DFT results

Within r2SCAN+rVV10, the reaction Mg-O + NH3 → Mg-NH2 + H-O of one molecule with one Mg-O bond in MgSiO3 in the amorphous state (a single bond of length 1.91 Å selected for low TS energy, target Mg bound to 5 O, departing O bound to 1 Si plus 2 Mg at 88° and 170° from the bond) (remark: this method missed its lab check on reaction energies; a learned potential made the glass; other bonds change too; the search is unsure in glasses with a metal; the attacked bond doesn't fully break) is found to have an energy of the product minus that of the free molecule plus the empty glass of -0.32 eV.